First-principles data

Task: estimate the r2SCAN meta-GGA result for Ag₂InSnSb₂ (space group R3m) (-0.75% strain applied along the [0001] axis).
Answer: mean atomic volume 25.7 Å³ per atom

Q: What does HSE06 hybrid DFT give for Mo₃WO₁₂ (space group P1) (+1.5% (001) biaxial strain)?
A: The computed lowest direct band-gap energy E_dir is 2.765 eV, the E(ε) − E(0) is 0.913 meV per atom and the mean in-plane normal stress in the tension-positive convention is 0.381 GPa.